At the r2SCAN meta-GGA level, TaNiP [Pnma, no. 62] (at the r2SCAN equilibrium geometry, lattice constants ordered b < a < c) shows a ballistic-limit conductance per cross-sectional area, current crossing the (001) plane of 0.179 ×10¹⁵ S/m², a ballistic-limit conductance per cross-sectional area, current crossing the (100) plane of 0.169 ×10¹⁵ S/m², a ballistic-limit conductance per cross-sectional area, current crossing the (010) plane of 0.172 ×10¹⁵ S/m², a ballistic-limit conductance per cross-sectional area, current crossing the (110) plane of 0.175 ×10¹⁵ S/m², a ballistic-limit conductance per cross-sectional area, current crossing the (101) plane of 0.180 ×10¹⁵ S/m² and a ballistic-limit conductance per cross-sectional area, current crossing the (011) plane of 0.174 ×10¹⁵ S/m².